Calculations on a freestanding rutile-type GeO$_{2}$ (P42/mnm) nanosheet with (110) faces and a thickness of 4 cation layers (1:1 replacement of oxygen by NH, 2 per side in a 36 Å² (2×1) cell) with LDA on r²SCAN+rVV10 geometries (remark: not checked against measurements) yield a surface energy σ (mean of both faces, relative to the crystal and free NH3 and H2O at 0 K) of 1.32 J m⁻², an energy relative to the bulk rutile (P42/mnm) phase and free NH3 and H2O at 0 K of 368.5 meV per cation and an energy of reaction of the bare film with NH$_{3}$ to release H$_{2}$O, per O replaced by NH (exothermic if negative) of 0.048 eV. With LDA on r²SCAN+rVV10 geometries, we obtain for a free-standing (100) film of 8 cation layers cut from tetragonal (P42/nmc) ZrO2 (indexed on a 3.6 × 3.6 × 5.2 Å cell, with 3 NH3 taken up on each face per 37 Å² cell) (remark: not checked against measurements) a surface energy σ (mean of both faces, relative to the crystal and free NH3 at 0 K) of 0.07 J m⁻², a formation energy relative to monoclinic P21/c bulk and gas-phase NH$_{3}$ at 0 K of 75.3 meV per cation and a bulk energy difference ΔE, parent phase minus monoclinic (P21/c) phase of 54.7 meV per cation. With r²SCAN+rVV10, we obtain for a free-standing (111) slab of monoclinic (P21/c) HfO$_{2}$ with 5 cation layers (1 × (2 N replacing 3 O) per surface in a 49 Å² cell) (remark: not checked against measurements) a surface energy σ (mean of both faces, relative to the crystal and free NH3 and H2O at 0 K) of 3.55 J m⁻², an excess energy over the bulk monoclinic (P21/c) polymorph and free NH$_{3}$ and H$_{2}$O molecules at 0 K of 1077.1 meV per cation, an oxygen-to-nitrogen exchange reaction energy of the bare film with NH$_{3}$, evolving H$_{2}$O, per 3 O replaced by 2 N (negative when favoured) of 5.525 eV, an absolute difference in E$_{vac}$ between the top and bottom surfaces of 0.00 eV and an ionisation energy change ΔIE from the bare film (bulk band-edge reference, two-face average) of -0.72 eV. With HSE06 on r²SCAN+rVV10 geometries, we obtain for a free-standing Hf$_{0.5}$Zr$_{0.5}$O$_{2}$ slab (parent phase: tetragonal P42/nmc, orientation: (001), cation layers: 5) (clean slab, Hf and Zr on alternating planes, indexed to a 3.6 × 3.6 × 5.2 Å bulk cell) (remark: not checked against measurements) a surface energy σ (mean of both faces) of 1.29 J m⁻², a total energy relative to the bulk m-phase (P21/c) of 537.6 meV per cation, a bulk energy difference ΔE, parent phase minus monoclinic (P21/c) phase of 124.3 meV per cation and an absolute difference in E$_{vac}$ between the top and bottom surfaces of 0.01 eV. With PBEsol on r²SCAN+rVV10 geometries, we obtain for a free-standing (001) film of 6 cation layers cut from β (C2/m) Ga2O3 (indexed on a 12.2 × 3.0 × 5.8 Å cell, 2×1 cell, with 1 × (O added as a peroxide) on each face per 37 Å² cell) (remark: not checked against measurements) a surface energy σ (mean of both faces, relative to the crystal and free O2 at 0 K) of 1.34 J m⁻², an energy relative to the bulk β (C2/m) phase and free O2 at 0 K of 260.1 meV per cation, an E$_{ads}$ per O bound as peroxide (vs. bare film + O$_{2}$, negative if favorable) of -0.174 eV and an absolute difference in E$_{vac}$ between the top and bottom surfaces of 0.00 eV. With RPBE//rev-vdW-DF2, we obtain for the (1 1 0) surface plane of CuAl$_{2}$ (copper dialuminide) (space group I4/mcm, no. 140) (outer planes as cut: Al/Cu2/Al/Al2 at depths of 0.0/0.8/1.6/2.9 Å, axes: 6.0 × 6.0 × 4.9 Å) (remark: not checked against measurements) a surface energy σ (at mid-range chemical potentials) of 0.97 J m⁻². Calculations on the (201) surface of IrSi (space group Pnma) (outer planes as cut: Ir/IrSi/IrSi/Ir at depths of 0.0/0.2/1.2/1.5 Å, axes: 5.6 × 3.3 × 6.3 Å) with optB88-vdW//rev-vdW-DF2 (remark: not checked against measurements) yield a surface energy σ (at mid-range chemical potentials) of 2.69 J m⁻². With RPBE//rev-vdW-DF2, we obtain for the (1 3 1) surface plane of ScSi (scandium monosilicide) (space group Cmcm, no. 63) (outer planes as cut: Sc/Sc/Si2/Sc at depths of 0.0/1.4/1.7/2.1 Å, axes: 4.0 × 9.9 × 3.7 Å) (remark: not checked against measurements) a surface energy σ (at mid-range chemical potentials) of 1.78 J m⁻². Calculations on the (201) surface of CuAl (space group C2/m) (outer planes as cut: AlCu/Al/Al/Al2Cu at depths of 0.0/0.1/0.8/1.6 Å, axes: 12.1 × 4.1 × 6.9 Å) with optB88-vdW//rev-vdW-DF2 (remark: not checked against measurements) yield a surface energy σ (at mid-range chemical potentials) of 1.58 J m⁻². Calculations on the (2 2 3) surface plane of Al$_{3}$Sc (scandium trialuminide) (L12 structure, unreconstructed, vicinal to (111), lowest-energy edge termination in PBEsol at midway chemical potentials, whose least coordinated atom is Sc with 7 neighbours, with 0.33 more Sc atoms per period than the crystal and its terraces would have) with LDA on rescaled PBEsol geometries (remark: not checked against measurements) yield a surface energy σ (chemical potentials midway between the pure elements' limits) of 1.59 J m⁻². With one-shot HSE06 on r²SCAN+rVV10 orbitals and geometries, we obtain for an isolated TiO$_{2}$(101) slab of 2 cation layers cleaved from bulk anatase (I41/amd) (clean slab) (remark: not checked against measurements) a surface energy σ (mean of both faces) of 0.50 J m⁻². With RPBE//rev-vdW-DF2, we obtain for the (1 1 1) surface plane of NiSi (nickel monosilicide) (space group Pnma, no. 62) (outer planes as cut: Si/Ni/Si2/Ni at depths of 0.0/0.2/0.4/0.6 Å, axes: 5.2 × 3.4 × 5.6 Å) (remark: not checked against measurements) a surface energy σ (at mid-range chemical potentials) of 1.40 J m⁻². With rev-vdW-DF2, we obtain for the (0 2 1) surface plane of ZrSi$_{2}$ (zirconium disilicide) (space group Cmcm, no. 63) (outer planes as cut: Si/Si/Zr/Zr at depths of 0.0/0.4/1.0/1.3 Å, axes: 3.7 × 14.8 × 3.7 Å) (remark: not checked against measurements) a surface energy σ of 1.62 J m⁻². Calculations on a self-standing CeO$_{2}$(100) film of 8 cationic layers derived from the bulk Fm-3m fluorite structure (clean slab) with PBEsol on r²SCAN+rVV10 geometries (remark: not checked against measurements) yield a surface energy σ (mean of both faces) of 1.64 J m⁻², an energy relative to the bulk cubic (fluorite, Fm-3m) phase of 377.6 meV per cation and an absolute difference in E$_{vac}$ between the top and bottom surfaces of 0.00 eV. With r²SCAN+rVV10, we obtain for an unsupported w-ZnO(0001) film (P6_3mc, 4 cation layers) (2×2 in-plane cell, positive termination decorated with F⁻ and negative termination with H⁺, 2 of each per 36 Å²) (remark: not checked against measurements) a surface energy σ (mean of both faces, relative to the crystal and free HF at 0 K) of 0.45 J m⁻² and an energy with respect to bulk wurtzite (P63mc) and gas-phase HF at 0 K of 127.7 meV per cation. With RPBE on rescaled PBEsol geometries, we obtain for the (5 5 7) surface plane of Ag (metallic silver) (space group Fm$\bar{3}$m, no. 225) (off-cut from (111), not reconstructed) (remark: not checked against measurements) a surface energy σ of 0.60 J m⁻². When Ag (Fm-3m) is measured, the mean surface energy is 1.1 J/m² (solid-vapour, at the melting point). Calculations on an unsupported w-GaN(11$\bar{2}$0) film (P6_3mc, 10 cation layers) (1 H$_{2}$O adsorbed on each surface per 29 Å² cell) with one-shot HSE06 on r²SCAN+rVV10 orbitals and geometries (remark: the same calculation in r2SCAN+rVV10 missed its lab check) yield a surface energy σ (mean of both faces, relative to the crystal and free H2O at 0 K) of 0.79 J m⁻² and a ΔE per adsorbed H$_{2}$O with respect to the clean film (negative when adsorption is favored) of -1.937 eV.